Calculated properties

## K3CsFr2Br6 (No. 12)
r2SCAN meta-GGA results
unit cell dimension a: 8.514 Å
lattice parameter b: 14.74 Å
c lattice constant: 8.702 Å
mass density: 3.781 g/cm3
mean distance to the closest neighbouring atom: 3.425 Å
angle between the a and c axes of the conventional cell: 109.0 °

## AlB2N3 (No. 156)
vdW-DF2 results
volume per atom: 7.7 Å³/atom

## pyrite-type PtSb2 (Pa-3), -1.5% biaxial strain in the (001) plane
r2SCAN meta-GGA results
D(E) averaged from about 0.4 eV below to about 0.4 eV above EF: 0.128 states/eV per atom
ΔE vs. the undeformed cell: 9.102 meV per atom
average in-plane stress (σxx + σyy)/2 (tensile > 0): -4.392 GPa

## AuMnSc2C (No. 123)
MACE-MPA-0 (machine-learned potential) results
remark: not the ground state
elastic stiffness c44: 49.44 GPa
Poisson's ratio (Hill): 0.271
polycrystalline longitudinal sound velocity: 4.504 km/s
speed of sound (shear waves, polycrystal): 2.526 km/s
θD from elastic constants: 335.7 K

## MgHg2WN4 (I-42m)
PET-MAD-S 1.6 (machine-learned potential) results
remark: without LO-TO splitting
highest-frequency Γ mode without LO–TO splitting: 848 cm⁻¹

## Ga3InPSb3 (No. 156), uniaxial strain ε = -2% along [1-100]
HSE06 hybrid DFT results
volume per atom: 27.9 Å³/atom

## Sc2GeTe (No. 194)
WC results
D(E) averaged from about 0.2 eV below to about 0.2 eV above EF: 0.221 states/eV per atom

## MgSr (No. 51)
vdW-DF3-opt2 results
calculated VBM–CBM gap: 0.00 eV